DFT results

With GGA-PBEsol, we obtain for monoclinic IrCo2Ni (P2_1/m) an average DOS within approximately ±0.2 eV of the Fermi level of 1.284 states/eV per atom, a spin polarization around the Fermi energy of -21.60 % and a maximum site-projected spin moment of 1.639 μB.